Computed values

Q: What does r²SCAN give for an O atom (bonded to 1 In, 2 Ga and 1 Zn; 2.48 Å from the defect) at an O vacancy holding one H (charge -1; as H on metal; the missing O was bonded to 1 In, 1 Ga and 1 Zn; nearest metals Ga at 1.7 Å, Zn at 1.7 Å, In at 2.4 Å, Ga at 2.6 Å and In at 2.9 Å) in am-InGaZnO$_4$ (remark: such values missed their lab check; a learned potential made the glass; it may ionize in a larger cell; metals trap two of the electrons, and in HSE06 such forms are almost never as stable as charge +1)?
A: The electric quadrupole coupling constant C_Q of the O-17 nucleus is -2.16 MHz and the asymmetry parameter of the nuclear quadrupole interaction is 0.65.

Task: estimate the RPBE on r²SCAN+rVV10 geometries result for a shorted capacitor of polar (Pca21) Hf0.5Zr0.5O2 (001) between Ag(110) electrodes (8 cation planes thick, ordered alloy, fcc Ag strained to fit the film, abrupt single-domain model, polarization counted from cubic fluorite) (remark: the same calculation in r2SCAN+rVV10 missed its lab check; the electrode is strained by up to 6.8%; an electrode reconstructed; includes any change in the interface's bonding).
Answer: ferroelectric modulation of the electron barrier height (polarisation away from minus towards the electrode) 0.47 eV

Q: What does transition-state theory on PBEsol give for a lone Rh adatom at a square-microfaceted A step on Hf(0001) (remark: the same calculation in r2SCAN+rVV10 missed its lab check on barriers)?
A: The rate constant k(25 °C) per path for terrace hops is 180000 s⁻¹, the rate constant k(100 °C) per path for terrace hops is 5e+06 s⁻¹, the rate constant k(250 °C) per path for terrace hops is 2.3e+08 s⁻¹ and the rate constant k(400 °C) per path for terrace hops is 1.9e+09 s⁻¹.

Task: estimate the transition-state theory on r²SCAN+rVV10 with rev-vdW-DF2's prefactor result for Mg adatom on θ-TaN(0001) with 1 ML NH at the next N sites (remark: this method missed its lab check on barriers; the program warned about an electronic state; the slab's magnetism may be an artefact; an idealized termination).
Answer: adatom hop rate per path along the easy diffusion direction at 25 °C 21 s⁻¹, adatom hop rate per path along the easy diffusion direction at 100 °C 4600 s⁻¹, adatom hop rate per path along the easy diffusion direction at 250 °C 2.2e+06 s⁻¹ and adatom hop rate per path along the easy diffusion direction at 400 °C 6.5e+07 s⁻¹

Task: estimate the r²SCAN result for a Zn atom (bonded to 4 O; 2.37 Å from the defect) at interstitial H (charge -1; as a hydroxyl; nearest metals Zn at 2.3 Å, Zn at 2.4 Å, Zn at 2.6 Å, Ga at 2.6 Å and Zn at 2.6 Å) in amorphous Ga-Zn mixed oxide with a molar Ga-to-Zn ratio of 1:5 (remark: such values missed their lab check; a learned potential made the glass; metals trap two of the electrons, and in HSE06 such forms are almost never as stable as charge +1; includes a lasting rearrangement of the glass).
Answer: ⁶⁷Zn quadrupolar coupling constant C_Q 16.1 MHz and asymmetry parameter of the nuclear quadrupole interaction 0.58

Task: estimate the r²SCAN+rVV10//rev-vdW-DF2 result for the reaction Al(Me-amd)Cl2* → AlCl2* + Me-amd* on Al-terminated Ni2Al3(10-11) (Me-amd: N,N'-dimethylacetamidinate) (remark: the same calculation in rev-vdW-DF2 missed its lab check; the barrier may be far too high, as the path may not begin at the reactant's lowest pose).
Answer: energy barrier for the surface reaction from the adsorbed initial state 0.67 eV and E$_a$,app (from the gas-phase reactant) -2.21 eV

Q: What does r²SCAN+rVV10 give for β-Si$_3$N$_4$(10-10) with 4.5 NH$_2$ and 4.5 NH per nm², after replacing 1.5 NH$_2$ per nm² by Br (1.32 nm² supercell)?
A: The Q$_{Bader}$ (mean, before modification) of surface Si that ends up bonded to 1 added Br is 3.21 e, the q_Si from Bader analysis, averaged over surface Si with 1 bonded added Br, after modification is 3.10 e, the ⟨d(Si–N)⟩ of the intact back bonds before modification for surface Si bonded to 1 of the added Br atoms is 1.733 angstrom and the mean bond distance from surface Si carrying 1 added Br to its back-bonded N neighbors, intact bonds, after modification is 1.721 angstrom.

Task: estimate the r²SCAN result for Cl trapped at a vacancy in silver (#225) (Cl in 12-fold Ag coordination).
Answer: Cl Bader charge -0.58 e and chlorine atomic volume V from Bader partitioning 19.2 Å3

Task: estimate the HSE06 ΔSCF on r²SCAN+rVV10 geometries result for an F atom (bonded to Al of the surface) of reacted hexafluoroacetylacetone (enol) (split into C5H2F5O2 (on Al and N) and F (on Al)) on bare AlN (10-10) substrate (adsorption density 1.08 nm⁻²) (remark: its lab check passed, but had no case like this; other products may be lower).
Answer: F 1s binding energy (referenced to the vacuum level of the adsorbate-free surface, calibrated to one measured line) 688.55 eV

Task: estimate the r²SCAN on HSE06 geometries result for the ($\mathrm{B_{N}}$ + $\mathrm{Si_{B}}$) complex in h-boron nitride (#194) (at the measured lattice, charge 0, spin 1/2, about Cs symmetry, nucleus: B with 2 N at 1.45 to 1.46 Å and 1 B at 1.61 Å, 1.61 Å from the atom with the most spin, mean of 2 alike).
Answer: nuclear quadrupole coupling constant of ¹¹B 4.28 MHz and net spin within the atom's Voronoi cell 0.050 electrons

Task: estimate the rev-vdW-DF2 result for a 3-atom In cluster on monolayer MoTe2 (lowest form found, unreacted with the surface) (remark: the same calculation in r2SCAN+rVV10 missed its lab check; a cluster changed between flat and heaped in this method).
Answer: energy per atom to break the cluster up completely into isolated adatoms on the surface 0.31 eV, energy to remove one atom from the cluster as an isolated adatom 0.60 eV and E$_b$/n relative to isolated gas-phase atoms (positive = bound) 1.50 eV

Q: What does GGA-PBEsol give for $\mathrm{Li_{i}}$ in zinc-blende ZnS (#216) (lowest-energy structure on the migration pathway) (remark: not checked against measurements)?
A: The relaxation volume ΔV$_{rel}$ of the +1 charge state, Fermi energy at the valence band edge is 10.9 Å3 and the Ω$_{rel}$ for q = +1 with E$_F$ at the conduction-band minimum is 19.7 Å3.

Task: estimate the r²SCAN result for an O atom (bonded to 2 In and 1 Ga; 2.58 Å from the defect) at an O vacancy holding one H (charge -1; as H on metal; the missing O was bonded to 2 Ga and 1 Zn; nearest metals Ga at 1.6 Å, Zn at 1.7 Å, Ga at 1.9 Å, Ga at 2.9 Å and Zn at 3.4 Å) in amorphous 1:3:2 indium-gallium-zinc oxide (remark: such values missed their lab check; a learned potential made the glass; it may ionize in a larger cell; metals trap two of the electrons, and in HSE06 such forms are almost never as stable as charge +1).
Answer: electric quadrupole coupling constant C_Q of the O-17 nucleus 4.19 MHz and asymmetry parameter of the nuclear quadrupole interaction 0.85

Task: estimate the B3LYP-D4/C-PCM result for the intermediate in the aqueous cleavage of the Ge-O bond of GeH3-OH by acid hydrolysis with H3O⁺ (3 further explicit waters, etchant at 1 mol/L, associative path; at this point: adduct).
Answer: interatomic distance r(Ge-O) for the bond to the departing group 2.138 angstrom

Task: estimate the PBEsol on r²SCAN+rVV10 geometries result for (0001)-oriented wurtzite-type Al$_{0.67}$Sc$_{0.33}$N between Ru(0001) electrodes at zero bias (10 cation monolayers, zigzag-chain minority-cation order, hcp Ru epitaxially strained to the film, abrupt interfaces, single-domain state) (remark: the same calculation in HSE06 missed its lab check).
Answer: E$_C$ − E$_F$ at the interface that the polarisation points away from 1.15 eV, Schottky barrier for electrons Φ$_{Bn}$ (P toward the contact) 1.47 eV, depth of the valence-band maximum below the electrode Fermi level (P away from the interface) 1.69 eV and hole injection barrier at the electrode to which the polarization points 1.37 eV

Task: estimate the PBE0-D3(BJ)/SMD//B3LYP-D4 result for the aqueous cleavage of the Mo-O bond of MoO2(OH)-OMoO2OH (a cluster model of MoO3) by H3PO4 (2 further explicit waters, etchant at 1 mol/L, a path on which the metal first binds the new group) (remark: this method missed its lab check; includes the metal's uptake of water; the metal may hold too few waters; forms with a further bridge, which can be much lower, were left out).
Answer: Gibbs free energy of the reactant complex relative to the separated reactants at 25 °C 3.4 kJ mol⁻¹, Gibbs free energy of the first transition state (Mo-O bond formation and H transfer) relative to the separated reactants at 25 °C 30.5 kJ mol⁻¹, free energy of intermediate 1 (bond not yet cleaved, new ligand other than water bound to the metal) at 25 °C with respect to the separated reactants -12.6 kJ mol⁻¹, G(TS2) − G(separated reactants) for H transfer at 25 °C 14.2 kJ mol⁻¹, relative Gibbs energy ΔG of INT2 (bond uncleaved, incoming non-water group bound to the metal, 25 °C, separated reactants as zero) 11.3 kJ mol⁻¹ and G(TS3, Mo-O breaking) − ΣG(isolated reactants) at 25 °C 6.1 kJ mol⁻¹

Task: estimate the RPBE//r²SCAN+rVV10 result for initially bare hexagonal La$_2$O$_3$(0001) after adsorption of 0.8 HCl per nm² (1.20 nm² supercell).
Answer: vacuum level shift relative to the unmodified surface, referenced to the electrostatic potential deep in the slab 0.44 eV

Task: estimate the ωB97X-D3(BJ) result for gaseous CuF(hfac)⁻ (singlet, anion of: fluoro(hexafluoroacetylacetonato)copper).
Answer: central atom–ligand distance d(Cu–F) 1.821 angstrom, minimum Cu–O distance between central atom and ligand 1.917 angstrom, longest centre–ligand distance r$_{max}$(Cu–O) 2.525 angstrom, minimum bond angle θ(F–Cu–O) 111 degrees, largest F–Cu–O bond angle 166 degrees and oxygen–copper–oxygen angle 82 degrees

Task: estimate the RPBE on rescaled PBEsol geometries result for a free-standing 0.79 nm thick (0001) film of Co (P63/mmc) (4 atomic layers, with 9.6 H atoms/nm² adsorbed in an ordered layer on the top face).
Answer: largest local magnetic moment on any atom 1.77 μ_B, minimum local magnetic moment (negative if antiparallel to the largest) -0.01 μ_B and sum of local magnetic moments per 9-atom cell 13.62 μ_B

Q: What does r²SCAN+rVV10 give for H-passivated Ge(111) slab, one H per top Ge atom, with 6.4 H per square nanometre adsorbed on it (1.25 nm² supercell) (remark: a rebuilt layer, which a real surface needn't reach)?
A: The Q$_{Bader}$ (mean, before modification) of surface Ge that ends up bonded to 1 added H is 0.00 e, the q_Ge from Bader analysis, averaged over surface Ge with 1 bonded added H, after modification is 0.30 e, the initial mean bond distance to back-bonded Ge neighbours, intact bonds, for surface Ge that takes up 1 added H is 2.442 angstrom and the average length of the unbroken Ge–Ge back bonds after surface modification, for surface Ge atoms with 1 added H attached is 2.427 angstrom.

Task: estimate the ωB97X-D3(BJ) result for the oxidative addition reaction CuCl + GeH$_4$ → CuH(GeH$_3$)Cl in the gas phase (remark: a species has a lower, rearranged form; a species is a high-lying triplet, not what would really form).
Answer: molar reaction entropy Δ$_r$S at T = 298 K and p = 1 bar -84.8 J/(mol K) and zero-point energy correction to the reaction enthalpy -5.3 kJ mol⁻¹

Q: What does r²SCAN on r²SCAN+rVV10 geometries give for a Sb atom (in C5H14OSbSeSi; bonded to O and Se, and to O of the surface) of the adsorbed product of the step O-Sb(OEt)2* + Se(SiMe3)2 → O-Sb(OEt)(Se(SiMe3))* + SiMe3(OEt) (earlier: Sb(OEt)3 binds at O-H and loses OEt as EtOH) on α-cristobalite SiO$_2$(101) surface with 4.9 single silanol groups per nm² (adsorption density 0.61 nm⁻²) (remark: the product may have lower forms)?
A: The ground-state Bader charge of Sb is 1.63 e.

Task: estimate the harmonic transition-state theory on optB88-vdW//rev-vdW-DF2 result for the surface step AlH(N(CH$_3$)$_3$)* → AlH* + N(CH$_3$)$_3$* on the Al/Ru-terminated RuAl(110) surface (remark: the same calculation in rev-vdW-DF2 missed its lab check on barriers).
Answer: log10 of the forward rate coefficient in s⁻¹ at 200 °C 3.5, log10 of the forward rate coefficient in s⁻¹ at 300 °C 5.3, log10 of the forward rate coefficient in s⁻¹ at 400 °C 6.6 and 300 °C reverse rate constant per site at unit coverages, log10(k/s⁻¹) 8.8

Task: estimate the PBE0-D3(BJ) on r²SCAN+rVV10 geometries result for the reaction Mg-O + NH3 → Mg-NH2 + H-O of one molecule with one Mg-O bond in amorphous CaMgSi2O6 (at one 1.96 Å bond picked as typical, with the attacked Mg bonded to 4 O, and the leaving O to 1 Si, 1 Mg and 1 Ca at angles of 104° and 127° to the bond) (remark: barely checked against measurements; a learned potential made the glass; other bonds change too; probably about 0.2 eV too low, to judge by coupled cluster on molecules; the search is unsure in glasses with a metal; the attacked bond doesn't fully break).
Answer: ΔE‡ (relative to the separated gas molecule and glass) 1.73 eV

Task: estimate the r²SCAN+rVV10 result for rock salt AlN with Li on 2.08% of the cation sites and Ti on 4.17% of the cation sites (stress-free, one quasi-random Al45Ti2LiN48 cell).
Answer: cell volume per cation 16.58 Å3

Q: What does DD-PBE0 on HSE06 geometries give for the ($\mathrm{N_{O}}$ + $\mathrm{Sr_{Zr}}$) complex in monoclinic zirconia (#14) (charge +2, spin 1/2, on the O site with 3 Zr at a mean 2.09 Å, about C1 symmetry, nucleus: Zr with 7 O at 2.01 to 2.32 Å and 1 N at 2.63 Å, 2.63 Å from the atom with the most spin) (remark: the isotropic part is numerically unsure by about 3 MHz; the isotropic part lacks core polarization)?
A: The isotropic hyperfine parameter a for zirconium-91 is -10.2 MHz.

Q: What does r²SCAN give for a Ga atom (bonded to 4 O; 3.92 Å from the defect) at an O vacancy with one H 2.9 Å away (charge -1; as H on metal; the missing O was bonded to 4 Ga; the metals nearest to the vacant site are Ga at 1.4 Å, Ga at 1.5 Å, Ga at 2.4 Å, Ga at 3.5 Å and Ga at 3.8 Å) in amorphous In-Ga mixed oxide with a molar In-to-Ga ratio of 1:5 (remark: not checked against measurements; a learned potential made the glass; metals trap two of the electrons, and in HSE06 such forms are almost never as stable as charge +1; without the cell's charged background, about 0.2 eV higher per unit of positive charge; with the core hole its sign may differ)?
A: The Ga 1s binding energy shift without final-state effects, relative to the Ga average in the defect-free film is 0.46 eV and the initial-state contribution to the Ga 1s binding energy shift, referenced to the same atom with no defect present is -0.01 eV.

Task: estimate the HSE result for $\mathrm{Ru_{i}}$ in α-alumina (charge -1, spin 1/2, about C1 symmetry, nucleus: O with 3 Al at 1.80 to 1.97 Å, 2.77 Å from the atom with the most spin) (remark: this charge is never the stable one).
Answer: ¹⁷O A-tensor eigenvalue of smallest magnitude -76.1 MHz, ¹⁷O principal hyperfine coupling constant (middle by magnitude) -76.3 MHz, ¹⁷O HFC principal value A$_{ii}$ (greatest in magnitude) -99.6 MHz and core-polarization contribution to the ¹⁷O isotropic hyperfine coupling constant 4.88 MHz

Task: estimate the HSE result for interstitial H near the β-Ga$_2$O$_3$(010)/a-SiO$_2$ interface (depth of 1.6 Å in amorphous SiO$_2$ from interface 2, 1 O neighbor(s) in charge state +1, 1 Ga neighbor(s) in charge state -1) (remark: one site in one model; includes a wider rearrangement of the stack; its depth differs with its charge; this method missed its lab check).
Answer: ε(+1/-1) above the β-Ga$_2$O$_3$ valence band maximum 3.39 eV, transition level below conduction band of β-Ga2O3 (+1/-1) 0.80 eV, (+1/-1) charge transition level above the a-SiO$_2$ VBM 3.19 eV and (+1/-1) charge transition level below the CBM of amorphous SiO$_2$ 4.28 eV

Q: What does BEEF-vdW on rev-vdW-DF2 geometries give for an ordered monolayer of the thiol C8H18S (R-SH → RS* + H*, R = octyl, H* on a surface anion) on uncoated RuO$_2$(110) substrate (coverage 5.1 molecules nm⁻², 2 per surface cell) (remark: not checked against measurements; r2SCAN+rVV10's magnetism here may be an artefact; a packing that reacted further is lower, so the layer may not last; without spin, though the layer may be magnetic)?
A: The SAM formation energy per molecule vs the unfunctionalized surface and gas-phase precursor (negative if exothermic) is -1.89 eV.

Task: estimate the RPBE//rev-vdW-DF2 result for SiH2Cl2 adsorbed on Ru/Si-terminated CsCl-type RuSi(110) precovered with 16.5 Ru per nm² (supercell area of 0.97 nm²) (remark: the same calculation in rev-vdW-DF2 missed its lab check on clean surfaces; the program warned about an electronic state; an adsorbed state may be short-lived; it may split as it lands; it binds differently on the clean surface).
Answer: E$_{ads}$ − E$_{ads}$(clean surface), positive if weaker 1.05 eV

Task: estimate the r²SCAN result for $\mathrm{P_{Se}}$ in zinc-blende ZnSe (charge state -1).
Answer: on-site IFC of P (isotropic) 13.0 eV/Å²